Calculated properties

formula & system & method & remark & ¹⁷O C_Q magnitude (mean of the 4 sites with 1 In and 2 Ga neighbors) [MHz] & size of the quadrupole coupling C_Q of ¹⁷O (mean over the 3 sites where it's bonded to 1 In, 1 Ga and 1 Zn) [MHz] & size of the quadrupole coupling C_Q of ¹⁷O (mean over the 3 sites where it's bonded to 1 In, 1 Ga and 2 Zn) [MHz] \\
\hline
non-crystalline InGaZnO$_4$ formed by cooling at 3 kelvin per picosecond & O atom (of those within 4 Å) whose 1s level changes most at interstitial H (charge -1) & HSE06 on r2SCAN geometries & such values missed their lab check; a learned potential made the glass; most sites include a lasting rearrangement of the glass; most sites probably have a lower form & 5.26 & 4.81 & 3.19 \\